DFT results

Formula, Symmetry, Case, Functional, Remark, Result
low-density non-crystalline InGaZnO4 (mass density 5.53 g/cm³), -, "O atom (bonded to 2 In and 1 Ga at 1.87 to 2.11 Å), pristine, quenched model 4", r2SCAN with semicore states, such values missed their lab check; a learned potential made the glass, quadrupole coupling C_Q of ¹⁷O 2.44 MHz
the gas-phase ion-pair formation e⁻ + ZnH(NEtMe) → Zn(NEtMe)⁺ + H⁻ + e⁻, -, -, ωB97M-V//ωB97X-D3(BJ), not checked against measurements, thermochemical threshold energy at 0 K 9.95 eV
reaction 2 Ru(tmm)(CO)3(g) + 7 SiH2Cl2(g) → Ru2Si3(s) + 4 SiCl2(g) + 4 C2H2(g) + 6 CO(g) + 6 H2(g) + 6 HCl(g), -, tmm: trimethylenemethane, CCSD(T) with measured sublimation enthalpies and rev-vdW-DF2's formation energy of the solid, -, reaction enthalpy at 298 K 17.82 eV
carbon (C), Fd-3m, "oxygen at a substitutional site, charge -1, spin 1/2, about Cs symmetry, nucleus: C with 3 C at 1.47 to 1.49 Å, with the most spin", r2SCAN on HSE06 geometries, in a test radical the isotropic part was over 25% off the all-electron value, isotropic ¹³C hyperfine coupling a 203 MHz; axial ¹³C hyperfine coupling b (A∥ = a + 2b) 68.1 MHz
vapor-phase conversion of Ru(CH2CHCHCH2)(CO)2 into RuH(CH2CHCHCH2)Cl(CO)2 via HCl oxidative addition, -, -, r2SCAN-D4//ωB97X-D3(BJ), "the same calculation in ωB97M-V missed its lab check on transition metals' reaction enthalpies; a species has a lower, rearranged form; the path may end in a higher isomer of the product", reaction enthalpy at 298 K -97.9 kJ/mol
TaI5 adsorbed on α-cristobalite SiO2(101) with 4.9 × 10¹⁴ single silanols per cm², -, "intact molecule, surface coverage 0.61 nm^-2", ωB97M-V//r2SCAN+rVV10, the same calculation in r2SCAN+rVV10 missed its lab check, adsorption energy (negative if bound) -1.26 eV
otherwise H-covered Ge(110), -, "band of the bend of GeH bonded to three Ge (2 modes per cell) at the reacting site before the step PH3(g) → PH2* + H* (at two bonded surface atoms (bare Ge and bare Ge)), 1.4 nm² cell", rev-vdW-DF2, -, harmonic wavenumber (intensity-weighted mean) 546 cm-1
non-crystalline Si4O5N2, -, one He atom, transition-state theory on rev-vdW-DF2 on r2SCAN+rVV10 geometries, not checked against measurements; a learned potential made the glass; uncertain by an order of magnitude or more; a real film may be far more permeable, "log10 of the permeability in mol/(m s Pa) (dilute gas, 25 °C, median over 5 cells) -20.3; log10 of the permeability in mol/(m s Pa) (dilute gas, 200 °C, median over 5 cells) -17.6; log10 of the permeability in mol/(m s Pa) (dilute gas, 400 °C, median over 5 cells) -16.1; log10 of the permeability in mol/(m s Pa) (dilute gas, 900 °C, median over 5 cells) -14.7"